DFT results

- hydroxylated α-Al<sub>2</sub>O<sub>3</sub>(0001) termination with 15.3 μ-OH/nm², Co atom (in C5H5Co; bonded to 5 C, and to 3 O of the surface) of the adsorbed product of the step O-H* + CoCp2 → O-Co(C5H5)* + CpH, areal coverage of 0.73 per square nanometer: r2SCAN+rVV10 (remark: the program warned about the relaxation's electronic state; the product may have lower forms) shortest Co-C bond distance 2.17 angstrom, distance from Co to its farthest bonded C neighbor 2.32 angstrom, shortest Co–O bond length to the surface 1.90 angstrom, longest adsorbate–surface Co–O bond 2.22 angstrom, vertical distance above the highest heavy atom of the adsorbate-free surface 1.5 angstrom
- hydroxylated monoclinic HfO2(-111), with 2.3 terminal OH and 2.3 bridging OH per nm², Co atom (bonded to 5 C and Co; one of 2 alike) of intact adsorbed dicobalt hexacarbonyl tert-butylacetylene, coverage 0.76 per nm²: r2SCAN+rVV10 shortest Co-C bond distance 1.74 angstrom, distance from Co to its farthest bonded C neighbor 1.97 angstrom, bond length d(Co-Co) 2.45 angstrom, vertical distance above the highest heavy atom of the adsorbate-free surface 2.4 angstrom